Calculated properties

r²SCAN+rVV10 gives C12H14CdI2N2 in #15 a computed Eg (direct) of 3.96 eV and a computed Eg^SOC of 3.62 eV.